Simulation summary

Compound, Symmetry, Method, Result
Tl2PbHfTe4, C2/c, r2SCAN+rVV10, average net Bader charge per Tl atom 0.47 e; average net Bader charge per Pb atom 0.77 e; average net Bader charge per Hf atom 1.85 e; average net Bader charge per Te atom -0.89 e
Ba2Au3Ga4Sb, P-4m2, DFT (r2SCAN), Im ε_inter at ħω = 3 eV 13; Im ε_inter at ħω = 5 eV 5.4